At the WC level, PtAu₅ [C2/m, monoclinic] shows an electronic density of states near the Fermi level (within about 0.2 eV) of 0.349 states/eV per atom.
According to HSE06, IrPt2Ni [Pmmm] (remark: doubtful) has a VRH shear modulus G of 91.41 GPa, a modulus of elasticity (Hill average) of 241.8 GPa, a Voigt-Reuss-Hill Poisson ratio ν_VRH of 0.322, a polycrystalline P-wave velocity of 4.345 km s⁻¹, a transverse sound velocity vt of the polycrystalline aggregate of 2.224 km s⁻¹ and a Debye characteristic temperature from elastic data of 304.9 K.